With PBEsol, we obtain for a Mg substitutional on Cu in anti-ReO3 copper nitride (1 in every 24 substituted) (remark: doubtful) a ΔE_sub of -0.78 eV.